Calculated properties

| Crystal | Space group | Case | Functional | Density of states within about 0.2 eV of the Fermi level [states/eV per atom] |
|---|---|---|---|---|
| rhombohedral PdNi2Si4 | R-3m, No. 166 | (11-20) surface, 9.1-Å-thick slab | PBEsol | 0.319 |